First-principles data

AuPdScSn in F-43m, No. 216; HSE12s+SOC; density of states within about 0.2 eV of the Fermi level: 0.284 states/eV per atom; mean Fermi velocity: 7.738 10⁵ m/s
Ga2BiSbO8 in Immm; HISS+SOC; mean electron effective mass: 0.26 electron masses
Se7TaY3 in Cmcm, No. 63; MACE-MPA-0 (machine-learned potential); shear modulus (Hill average): 13.71 GPa; Young's modulus (Hill average): 37.82 GPa; Poisson's ratio (Hill average): 0.380; longitudinal speed of sound in a polycrystal: 3.515 km/s; transverse speed of sound in a polycrystal: 1.548 km/s; elastic Debye temperature: 174.7 K
BaMg2O3 in Immm, No. 71, under 12 GPa; GGA-PBEsol; volume: 12.0 Å³ per atom
O6Sc2TiZn in R-3, No. 148; GGA-PBEsol; bulk modulus: 154 GPa
LuAl2Si2 in P-3m1, +1.6% biaxial strain in the (0001) plane; r²SCAN; volume: 19.6 Å³ per atom
NiBiTe in P3m1; LDA; volume: 22.7 Å³ per atom
Pb3S5SeSn3 in Cm, No. 8, +1.5% biaxial strain in (100), no Poisson relaxation; MACE-MPA-0 (machine-learned potential); energy relative to the unstrained cell: 1.782 meV/atom; mean in-plane stress, positive in tension: 0.652 GPa
cubic yttrium oxide; MGGAC; calculated band gap: 4.91 eV [measured: band gap 5.6 eV (approximate)]
AgAlHg2S2Se2 in Cm, No. 8; MS0; calculated band gap: 0.30 eV
Al2La2SSe3 in Cm, No. 8; PET-OMat-S+D3(BJ) (machine-learned potential); transverse speed of sound in a polycrystal: 2.651 km/s; elastic Debye temperature: 306.2 K
sodium indium tungstate in P-3m1, No. 164; optB88-vdW; hole mass (harmonic mean over directions): 2.768 m_e
GeSi7 in I-42m; GFN1-xTB (tight binding); volume: 22.3 Å³ per atom
GaPTa in P4/nmm, No. 129, fixed TaSiP cell; GGA-PBEsol (remark: without LO-TO splitting); highest zone-center phonon frequency: 360 cm⁻¹
Ag4TiTe4 in I-42m, -3% biaxial strain in the (110) plane; GAM; energy relative to the unstrained cell: 9.318 meV/atom; mean in-plane stress, positive in tension: -1.430 GPa
BaSbY in P4/nmm, No. 129; PET-OMat-S (machine-learned potential); formation energy: -0.79 eV per atom
AgBiMg in P6_3mc, No. 186; HSE; bulk modulus: 54 GPa
AlAs3N3Sb in Cm, No. 8; GGA-PBEsol; formation energy: 0.22 eV per atom
PbBiVO5 in P-1, -0.5% uniaxial strain along [001]; HSE; calculated band gap: 3.97 eV
AsBiMgSn2 in Cmc2_1, No. 36; LDA; density of states within about 0.4 eV of the Fermi level: 0.353 states/eV per atom
Ag3ScY in Cmcm, No. 63; PET-MAD-S 1.6 (machine-learned potential); bulk modulus: 74 GPa
Bi2O6S in C2/c, No. 15; GGA-PBEsol; lowest optical phonon at the zone centre (negative if imaginary): 61.78 cm⁻¹; mean electronic relative permittivity: 5.370; long-wavelength refractive index (mean over directions): 2.317
Sb2Al3As5 in I-4m2, at 3 GPa; GGA-PBEsol (remark: without LO-TO splitting); highest zone-center phonon frequency: 391 cm⁻¹
Rh3IrAl4 in P4/mmm; optB88-vdW; density of states within about 0.2 eV of the Fermi level: 0.342 states/eV per atom